First-principles data

- Tl$_{16}$Hg$_{7}$NbTe$_{16}$ in P1: r2SCAN+rVV10 modulus of rigidity (G) 7 GPa, modulus of elasticity in tension 19 GPa